Calculated properties

(110)-oriented Li<sub>2</sub>SrGeS<sub>4</sub> surface (space group I-42m, No. 121), a half-occupied layer of Li termination above S by DFT (r2SCAN) → directionally averaged tensile surface stress 0.3 N/m
(100)-oriented Heusler Co<sub>2</sub>NbSn surface, a half-occupied layer of Co termination above NbSn by DFT (r2SCAN) → directionally averaged tensile surface stress 1.9 N/m
(100)-oriented MnTe<sub>2</sub> surface (space group Pnnm, No. 58), Te termination above Mn by DFT (r2SCAN) → directionally averaged tensile surface stress 1.0 N/m
(100)-oriented NdOs<sub>4</sub>B<sub>4</sub> surface (space group P4<sub>2</sub>/n, No. 86), B termination above B and Os by DFT (r2SCAN) → directionally averaged tensile surface stress 0.1 N/m
(110)-oriented LiNiH<sub>3</sub> surface (space group Pm-3m, No. 221), a half-occupied layer of H termination above LiNiH by DFT (r2SCAN) → directionally averaged tensile surface stress 1.5 N/m
(001)-oriented Sr<sub>6</sub>Zn<sub>2</sub>N surface (space group P2<sub>1</sub>/c, No. 14), a half-occupied layer of Zn termination above Sr by DFT (r2SCAN) → directionally averaged tensile surface stress 0.7 N/m
NiRhAs (space group P4/nmm), (100) surface, ending in NiRhAs over NiRhAs by DFT (r2SCAN) → directionally averaged tensile surface stress 1.3 N/m
(11-20)-oriented Chevrel-phase SmMo<sub>6</sub>S<sub>8</sub> surface, a half-occupied layer of S termination above a half-occupied layer of S and Mo by DFT (r2SCAN) → directionally averaged tensile surface stress 1.1 N/m
(111)-oriented HoIn<sub>3</sub> surface (space group Pm-3m, No. 221), HoIn<sub>3</sub> termination above HoIn<sub>3</sub> by DFT (r2SCAN) → directionally averaged tensile surface stress 2.1 N/m
Sc2S3 (space group C2/m), (131) surface, ending in Sc2S3 over Sc2S3 by DFT (r2SCAN) → directionally averaged tensile surface stress 0.9 N/m
(001)-oriented MoCo<sub>2</sub>B<sub>4</sub> surface (space group Immm, No. 71), Co termination above B by DFT (r2SCAN) → directionally averaged tensile surface stress 3.6 N/m
BaAgP (space group P63/mmc), (10-11) surface, ending in half a plane of Ba over Ag by r²SCAN+rVV10 → directionally averaged tensile surface stress 0.2 N/m
(101)-oriented TaNi<sub>3</sub>Pt<sub>4</sub> surface (space group I4/mmm, No. 139), a half-occupied layer of Ni termination above Pt, Ni, Pt and Ta by DFT (r2SCAN) → directionally averaged tensile surface stress 2.0 N/m
(101)-oriented L10 NiPt surface (space group P4/mmm, No. 123), NiPt termination above NiPt by DFT (r2SCAN) → directionally averaged tensile surface stress 2.3 N/m
(102)-oriented AgCuAl<sub>2</sub>S<sub>4</sub> surface (space group I-42m, No. 121), S termination above AgCuAl<sub>2</sub>S<sub>2</sub> by DFT (r2SCAN) → directionally averaged tensile surface stress 0.5 N/m
(001)-oriented Ti<sub>4</sub>NiIr<sub>3</sub> surface (space group I4/mmm, No. 139), a half-occupied layer of Ir termination above 2 Ti, NiIr, 2 Ti, 2 Ir and 2 Ti by DFT (r2SCAN) → directionally averaged tensile surface stress -1.0 N/m